DFT results

Compound	Symmetry	Functional	Result
Al₂B₄SbPAs₄	Cm, no. 8	PBEsol	mean bond length at the P site for 2-fold coordination 2.000 Å; mean bond length at the Sb site for 2-fold coordination 2.248 Å
BaP3	C2/m	HSE06	mean bond length at the P site for 2-fold coordination 2.178 Å